- monoclinic HfO2 (P21/c), Sn on Hf's site next to interstitial O, charge -2: DFT (r2SCAN) Bader effective charge of an individual Hf atom at a distance of 3.7 Å from the defect center 2.65 e, Bader charge of one O atom 3.7 Å from the defect center (lower value of the 2 types at that distance) -1.35 e, net Bader charge of one oxygen atom located 3.7 Å from the center of the defect, for the higher-valued of 2 kinds of site there -1.28 e, Bader effective charge of an individual O atom at a distance of 4.2 Å from the defect center -1.35 e